First-principles data

Na₂CsSb (space group R3m); MACE-MPA-0 (machine-learned potential); ΔE_f -0.4 eV/atom
ZnSnAs2 (space group R3m); LDA; near-Fermi-level density of states (DOS, window half-width ≈ 0.2 eV) 0.068 states/eV per atom
ordered CaIn₁.₅Ga₀.₅Te₄ (space group Pm); GW (G0W0 from r2SCAN); computed bandgap energy 1.6 eV
CuRu₄Nb₃ (space group I4/mmm); HSE12; computed bandgap energy 0.0 eV
HgAu₂SiS₃Se (space group Cm); MACE-MPA-0 (machine-learned potential); cell volume per atom 25 A^3/atom
ordered Ga₀.₇₅Al₀.₂₅P₀.₂₅Sb₀.₇₅ (space group Cm), -2% biaxial strain in the (010) plane; HSE06; computed lowest direct bandgap 0.685 eV
PdZn5 (space group P-62m); PBEsol; near-Fermi-level density of states (DOS, window half-width ≈ 0.2 eV) 0.254 states/eV per atom; direction-averaged Drude plasma frequency 7.803 eV; basal-plane Drude plasma energy ħω_p 7.472 eV; ħω_p,c 8.426 eV; ρ × λ (directional average) 9.149 10⁻¹⁶ Ω m²; in-plane ρλ product 9.758 10⁻¹⁶ Ω m²
Ni₄Pt (space group I4/m), -3% uniaxial strain along [110]; PBEsol (remark: without LO-TO splitting); maximum zone-center phonon frequency (no LO-TO splitting) 278 cm⁻¹